1. cubic yttria, Ge–Ge defect pair (GeY–GeY), charge +1, spin 1/2, on the Y site with 6 O at a mean 2.28 Å and the Y site with 6 O at a mean 2.28 Å, about C1 symmetry, nucleus: Y with 6 O at 2.22 to 2.48 Å, 3.69 Å from the atom with the most spin: HSE06 (remark: this charge is never the stable one; the isotropic part lacks core polarization) isotropic ⁸⁹Y hyperfine coupling a -7.22 MHz, axial ⁸⁹Y hyperfine coupling b (A∥ = a + 2b) -0.72 MHz
2. bixbyite indium(III) oxide, N–H defect pair (N<sub>O</sub>–H<sub>i</sub>), net spin moment: 1 μB for charge +3, 0 μB for charge +2, metastable defect configuration for charge +3: r2SCAN (remark: it has rearranged away from the named sites; one charge is never the lowest (negative U); the pair isn't bound at some charges; one charge would lose its carrier to a band; such values missed their lab check) relaxation energy (charge +2, from the geometry of charge +3) 1.21 eV
3. Si substituting for Al at the metastable form of the coincidence interface of Al-terminated θ-CuAl2(001) with Ta-terminated WC-type TaN(0001), most stable site, one solute atom per 1.08 nm², matched at 3:15 surface cells, rotated by 15°, TaN strained by 0.1% and -3.7%: r2SCAN (remark: an idealized interface, with no sites tried inside the TaN; the clean interface may be only metastable) shortest Si-Cu distance from the solute 2.22 Å, shortest Si-Ta distance from the solute 2.60 Å, shortest Si-Al distance from the solute 2.76 Å, Hirshfeld magnetic moment of the Si solute 0.00 μB, Voronoi volume of the Si solute 15.8 Å³
4. Si(111), with one OH on each top Si atom, etch step (*Si)3Si(OH) + HCl(g) → (*Si)2SiCl(OH) + *SiH (HCl breaking the Si-Si back bond), 1.15 nm² cell: HSE06-D3(BJ)//r2SCAN+rVV10 with a CCSD(T) cluster correction (remark: not checked against measurements; a proton is already shared or passed in the adsorbed state) adsorption energy before reaction (negative if bound) -0.31 eV